Simulation summary

crystal & symmetry & case & theory & remark & result \\
\hline
single H substituting for one O in amorphous In–Y oxide of composition In:Y = 5:1 & - & mean of the values at the individual sites & HISS & a learned potential made the glass; not checked against measurements; some of its traps are shallow in r2SCAN, and may ionise in a larger cell & (1+/1-) level's depth below the conduction band minimum -0.45 eV; Ec − E(+1/-1), both charge states taken after any downhill hop -0.51 eV \\
interstitial F in amorphous Ga-Zn oxide (Ga:Zn = 1:1) & - & at a site where it rests at charge -1 as a fluoride ion, with F bonded to Ga at 1.88 Å, Zn at 2.14 Å, Fermi level at the conduction band minimum, against ½F2 & HSE06 & a learned potential made the glass; not checked against measurements; one site in one model & E^f (q = -1) -3.56 eV \\
Si(100)-(2×1), with one OH and one H on each dimer, and every OH on the same side of the row, then modified (OH replaced by Cl: 0.8 per nm²) & - & recoil ejection of SiCl from the surface, kick along the outward normal to the group SiCl as a whole, which has 3 Si-Si bonds to the surface and whose Si lies 2.10 Å below the highest atom, 1.18 nm² cell at 0 K, one trajectory after a recoil of 10.16 eV & r²SCAN molecular dynamics & - & spin magnetic moment within the atom-centered spheres of the SiCl at 10.3 fs into the trajectory 0.00 μB; spin magnetic moment within the atom-centered spheres of the SiCl at 19.3 fs into the trajectory 0.00 μB; spin magnetic moment within the atom-centered spheres of the SiCl at 31.3 fs into the trajectory 0.00 μB; spin magnetic moment within the atom-centered spheres of the SiCl at 46.3 fs into the trajectory 0.00 μB; spin magnetic moment within the atom-centered spheres of the SiCl at 62.8 fs into the trajectory 0.04 μB; spin magnetic moment within the atom-centered spheres of the SiCl at 85.3 fs into the trajectory 0.09 μB \\
short-circuited metal/ferroelectric/metal stack of wurtzite Al0.67Sc0.33N (0001) on W(110), topped by Al(111) & - & 8 cation planes thick, ordered alloy with zigzag chains of the rarer cation, bcc W and fcc Al strained to fit the film, abrupt single-domain model, polarized toward the top interface & r²SCAN+rVV10 & the same calculation in HSE06 missed its lab check & Φn (P pointing away from the interface) 0.91 eV; electron barrier Φe at the interface with positive bound polarization charge 1.13 eV; hole injection barrier at the electrode from which the polarization points away 2.38 eV; p-type Schottky barrier with polarisation pointing towards the interface 2.17 eV \\
B1 MgO & - & V(Mg)–Na(Mg) pair, charge +1, spin 2, about C2v symmetry, nucleus: O with 5 Mg at 2.12 to 2.23 Å, 2.91 Å from the atom with the most spin, mean of 2 alike & PBEsol on HSE06 geometries & - & isotropic ¹⁷O HFCC -6.07 MHz; A_dip(¹⁷O) (A∥ = A_iso + 2A_dip) -15.5 MHz; oxygen-17 quadrupole coupling constant (QCC) -7.10 MHz; integrated spin magnetization in the atom's Voronoi volume 0.494 electrons \\
Ti3AlC(001)/m-HfO2(001)/Ti3AlC(001) MIM structure & - & Al atom (bonded to 1 O at 1.90 Å and 5 Ti at 2.76 to 3.14 Å; 2.7 Å from the defect's centre; in the electrode's outer plane) at a Ti vacancy (in the electrode's outer plane) in a stack & PBEsol ΔSCF on r²SCAN geometries & atoms' shifts narrowly missed their lab check; one small model of the interface; atoms move off their sites; the stack's own moments are left out; the frozen core made Al's shifts 12% off in test molecules & EB(Al 2p, with defect) − EB(Al 2p, same atom without defect) 0.64 eV; initial-state part of the defect-induced Al 2p BE shift (same atom, with vs. without the defect) 0.53 eV; core-hole screening contribution to the Al 2p shift with respect to the same atom in the absence of the defect 0.11 eV \\
Zn4 cluster on Ta(110) & - & adsorbed without reacting with the surface & PBEsol & the same calculation in r2SCAN+rVV10 missed its lab check & ΔE(upright or heaped − flat-lying) 0.92 eV \\
Al(CH3)3 on CH3-precovered Ru(10-15) (7.4 CH3/nm²) & - & supercell area of 1.35 nm² & optB88-vdW//rev-vdW-DF2 & the same calculation in rev-vdW-DF2 missed its lab check on clean surfaces; a bond is so stretched that an adsorbate may be little more than its pieces; the layer rearranges into a higher form than its reference, and a lower one may exist; an adsorbed state may be short-lived; it may split as it lands & adsorption energy relative to that on the clean surface (positive = destabilized) 1.64 eV \\
near-interface oxygen vacancy in a-La2O3/a-SiO2 & - & 0.3 Å from interface 1 in a-SiO2, coordinated by 2 La and 1 Si & TASK & one site in one model; a metastable level in HSE06; not converged with the cell's size; the same calculation in HSE06 missed its lab check & (+2/+1) charge transition level above the VBM of amorphous La2O3 2.41 eV \\
α-GaN & - & Zn(Ga)–Be(Ga) pair, total magnetic moment 0 μB for q = 0 and 1 μB for q = -1 & HISS & one charge is never the lowest (negative U); a lower electronic state was found; the carrier changes its orbital on the way; one vibration describes it poorly; from an extrapolated curve; such barriers missed their lab check, and real ones can be far lower & Eb,n (classical, CC diagram, q = 0 before capture) 0.12 eV \\
an O vacancy with added 2 H near the interface of Al-doped HfO2/SiO2 on Si(001) & - & 0.5 Å into the amorphous SiO2 from interface 2, the first interface of SiO2 with HfO2 & HSE06 & one site in one model; not checked against measurements & ΔE_pass (molecular H2 reference, EF at Si midgap, negative if exothermic) -0.16 eV \\
non-centrosymmetric orthorhombic Pca21 ZrO2 co-substituted with N on 1.56% of the anion positions and Cl on 1.56% of the anion positions & - & supercell of Zr32O62NCl, σij = 0 for all components & r²SCAN & not checked against measurements & a 5.304 Å; lattice constant b 5.090 Å; c 5.115 Å \\
initially clean cubic TaN(100) after adsorption of 2.6 H atoms per nm² & - & removal of one surface atom as TaH(g), 0.77 nm² supercell & r²SCAN+rVV10 & not checked against measurements; an upper bound; r2SCAN+rVV10's magnetism here may be an artefact; the starting surface has a lower form & E_removal (easiest site found, any ligands from the surface) 8.82 eV \\
surface-hydroxylated (0001) α-Al2O3 (areal density of bridging OH = 15.3 nm⁻²) & - & C atom (bonded to 3 H and C; one of 6 alike) of intact adsorbed Al(OiPr)3, coverage = 0.73/nm2 & r²SCAN on r²SCAN+rVV10 geometries & - & ground-state Bader charge of C 0.00 e; final-state partial charge on C from Bader analysis, including the charge of the core hole -1.10 e; adsorbate's uptake of Bader electrons in response to core ionisation (overstates the charge transfer) 0.06; highest minus lowest initial-state C 1s core-level shift (CLS) among like atoms 0.15 eV \\
Si on Al's site near the interface of amorphous Al2O3 on amorphous SiO2 & - & 4.9 Å into the amorphous Al2O3 from interface 2, at a site bonded to 5 O & HSE06 & one site in one model; a metastable level; includes a wider rearrangement of the stack; not converged with the cell's size; this method missed its lab check & (0/-1) charge transition level above the VBM of amorphous Al2O3 4.38 eV; E_CBM(a-Al2O3) − ε(0/-1) 1.06 eV; (0/-1) charge transition level above the VBM of amorphous SiO2 4.87 eV; E_CBM(a-SiO2) − ε(0/-1) 2.60 eV \\
the transition state in the aqueous oxidation of the Ge-Ge bond of GeH(SiH3)2-GeH3 (a cluster model of SiGe) by peracetic acid & - & 3 further explicit waters, etchant at 1 mol/L, one-step oxidation; at this point: 2 Ge-O bonds form, Ge-Ge breaks, O-O breaks and H transfer & B3LYP-D4/C-PCM & - & distance between the central Ge and the leaving Ge 2.587 Å; modulus of the imaginary frequency ωi 500 1/cm; d(Ge–O) of the forming bond 2.414 Å; forming bond–leaving group bond angle 59 ° \\
interstitial Si near the interface of SiO2 on Si3N4 & - & 2.4 Å into the amorphous Si3N4 from interface 1, bonded to 2 N + 1 O + 1 Si at charge +2, bonded to 2 N + 1 Si at charge -2 & HSE06 & one site in one model; a metastable level; includes a wider rearrangement of the stack; the defect moves or rebonds away from this site; its depth differs with its charge; this method missed its lab check & (0/-1) charge transition level above the VBM of amorphous Si3N4 3.32 eV; E_CBM(a-Si3N4) − ε(0/-1) 1.12 eV; (0/-1) charge transition level above the VBM of amorphous SiO2 5.74 eV; E_CBM(a-SiO2) − ε(0/-1) 1.73 eV; (-1/-2) charge transition level above the VBM of amorphous Si3N4 3.27 eV; E_CBM(a-Si3N4) − ε(-1/-2) 1.17 eV \\
one F atom replacing one O atom in amorphous In-Ga-Zn oxide (In:Ga:Zn atomic ratio 2:1:1) & - & - & DD-PBE0 & a learned potential made the glass; not checked against measurements & standard deviation over sites of the Fermi level, counted upwards from the conduction band minimum, at which the ion takes two electrons and parts into a neutral O vacancy and a distant ion (charge +1) 0.11 eV \\
interstitial Ni in amorphous Al3O3N & - & net charge +1, mean of the cells & r²SCAN & a learned potential made the glass & Bader charge of Ni at the transition state of migration 0.48 e; total magnetic moment at the transition state of migration 1 μB; nearest-neighbour distance of Ni at the migration saddle point 1.86 Å; distortion energy of the amorphous matrix at the saddle point for migration 3.25 eV \\
CHOH coadsorbed with acac on Ir(211) (acac preadsorbed at 1.6 nm⁻²) & - & 1.82 nm² cell, acac: acetylacetonate & RPBE//rev-vdW-DF2 & the same calculation in rev-vdW-DF2 missed its lab check on clean surfaces; the layer has a lower arrangement that the search missed; the search may have missed a lower arrangement of the layer & E_form (ref. CH4(g), H2O(g), H2(g)) 1.13 eV \\
amorphous indium gallium zinc oxide with an atomic ratio of In:Ga:Zn = 2:1:2 & - & Zn atom (bonded to 4 O; 3.87 Å from the defect) at an O vacancy holding two H (charge +2; as one H on metal and a hydroxyl; the missing O was bonded to 3 In and 1 Zn; nearest metals Zn at 1.9 Å, In at 2.1 Å, In at 2.2 Å, Ga at 3.7 Å and In at 3.8 Å) & r²SCAN & not checked against measurements; a learned potential made the glass; without the cell's charged background, about 0.2 eV higher per unit of positive charge; with the core hole its sign may differ & Zn 1s BE shift (initial state only) vs. mean Zn BE of the defect-free film -0.04 eV; initial-state Zn 1s core-level binding energy shift relative to the same atom in the defect-free structure -0.08 eV \\
amorphous InZnO_x (In/Zn = 5/1) & - & In atom (bonded to 5 O at 2.05 to 2.28 Å), non-defective cell, melt-quench realization 5 & r²SCAN with semicore states & such values missed their lab check, which had only other elements; a learned potential made the glass & ¹¹⁵In quadrupolar coupling constant C_Q -323 MHz \\
atomic F adsorbed on Al-terminated Al3Ti(110) precovered with 15.0 F per nm² & - & 1.4 nm² cell & rev-vdW-DF2 & this method missed its lab check on clean surfaces; the surface itself rearranges; the layer rearranges into a higher form than its reference, and a lower one may exist; an adsorbed state may be short-lived; the layer has a lower arrangement that the search missed; may include a further rebuilding of the surface & adsorbate binding energy (negative = attractive) -5.23 eV; adsorption energy relative to that on the clean surface (positive = destabilized) 0.16 eV \\
cubic SrTiO3 (Pm-3m) with a 1.23% F fraction on the O sublattice (6.2×10²⁰ cm⁻³) & - & periodic dopants in charge state q = 0, undoped lattice parameters from r2SCAN & r²SCAN & not checked against measurements; forms that distort the whole host were lower & direction-averaged linear strain of the lattice at zero stress 0.058 %; ratio of linear lattice strain to dopant concentration, ε/N 0.93 Å3; calculated change in Eg due only to the lattice strain from the dopants -0.004 eV \\
amorphous GaZnO_x (Ga/Zn = 2/1) & - & O atom (bonded to 2 Ga and 1 Zn at 1.80 to 1.97 Å), non-defective cell, melt-quench realization 7 & r²SCAN with semicore states & such values missed their lab check; a learned potential made the glass & electric quadrupole coupling constant C_Q of the O-17 nucleus 4.97 MHz \\
m-ZrO2 & - & Ge(Zr)–C(O) pair, ground-state configuration in each charge state & DD-r²SCAN & not checked against measurements & relaxation volume ΔV_rel of the -2 charge state, Fermi energy at the valence band edge 9.9 Å3; relaxation volume in charge state -2 with the Fermi level at the conduction band minimum 9.3 Å3; dE_f/dε_∥ ((001) biaxial strain, tension positive, charge state -2, EF = E_VBM) -98 meV/%; strain coefficient of the formation energy for uniaxial stress along [100], tension positive, charge state q = -2, EF = VBM -180 meV/% \\
TiSi2(001) (Strukturbericht C54, clean surface) & - & F atom (bonded to Ti; one of 2 alike) of intact adsorbed TiF4, coverage = 0.64/nm2 & PBEsol ΔSCF on r²SCAN+rVV10 geometries & its lab check passed, but had no case like this; the thin slab distorts; the surface is metastable, as it has a lower form & F 1s core-level binding energy relative to EF (calibrated against one experimental peak) 684.01 eV \\
HfSiO4 & I41/amd & B on Si's site next to Y on Hf's site, charge -1, spin 1/2, about Cs symmetry, nucleus: B with 4 O at 1.46 to 1.49 Å, part of the defect, 1.48 Å from the atom with the most spin & r²SCAN on HSE06 geometries & - & e²qQ/h for ¹¹B 0.77 MHz; integrated spin magnetization in the atom's Voronoi volume -0.014 electrons \\
reaction Zr(CH3)2Cp2* + H* → Zr(CH3)Cp2* + CH4* on Si-terminated ZrSi2(021) (axes c < a < b) & - & - & harmonic transition-state theory on r²SCAN+rVV10//rev-vdW-DF2 & the same calculation in rev-vdW-DF2 missed its lab check on barriers & log10 of the forward rate constant in site⁻¹ s⁻¹ at 200 °C and unit coverages -3.0; log10 of the forward rate constant in site⁻¹ s⁻¹ at 300 °C and unit coverages -0.3; log10 of the forward rate constant in site⁻¹ s⁻¹ at 400 °C and unit coverages 1.6; common logarithm of the rate constant of the back reaction in s⁻¹ per site, at 300 °C and unit coverages -4.8 \\
interstitial O atom in the vicinity of the a-HfO2/a-In2O3 interface & - & on the a-HfO2 side, 3.1 Å from interface 1, bonds to Hf: 3 at charge 0, 3 at charge -2 & r²SCAN & one site in one model; includes a wider rearrangement of the stack; the defect moves or rebonds away from this site; not converged with the cell's size; its depth differs with its charge; the same calculation in HSE06 missed its lab check & U_eff (q = -1) -1.18 eV \\
monoclinic HfO2 & P21/c & La on Hf's site next to Nb on Hf's site, charge -1, spin 1/2, about C1 symmetry, nucleus: La with 7 O at 2.25 to 2.44 Å, part of the defect, 3.34 Å from the atom with the most spin & PBEsol on HSE06 geometries & - & integrated spin magnetization in the atom's Voronoi volume 0.003 electrons \\
HfCp(NMe2)3 adsorbed on bare Rh(111) & - & coverage 1.01 per nm², intact & vdW-DF2 & the same calculation in r2SCAN+rVV10 missed its lab check; partly dissociated, with a bond stretched by over 18% & electronic adsorption energy ΔE_ads, exothermic negative -1.20 eV \\